Computed values

Within r2SCAN meta-GGA, tetragonal Fe12Ti (space group I4/mmm) is found to have a site moments (Ti) of -1.38 μB. tetragonal PdRhFe (space group I4mm) was studied in r2SCAN meta-GGA, where its site moments (Fe) equals 3.37 μB, its site moments (Rh) equals 0.82 μB and its site moments (Pd) equals 0.35 μB. Within r2SCAN meta-GGA, orthorhombic Fe3Cr (space group Immm) is found to have a site moments (Cr) of -2.09 μB. Within r2SCAN meta-GGA, triclinic EuAgRb2F6 (space group P-1) is found to have a site moments (Ag) of -0.06 μB and a site moments (Eu) of 5.95 μB. Within r2SCAN+rVV10, tetragonal LaBaSb (space group I4/mmm) is found to have a site moments (Ba) of 0.05 μB and a site moments (La) of 0.37 μB. Y2NiRh4P3 (space group P-4m2) was studied in r2SCAN meta-GGA, where its site moments (Ni) equals 0.51 μB. V3CrCo12 (space group P4/mmm) was studied in r2SCAN meta-GGA, where its site moments (Cr) equals -2.65 μB. monoclinic Zr4EuSr3O12 (space group Pm) was studied in r2SCAN meta-GGA, where its site moments (Eu) equals 6.69 μB.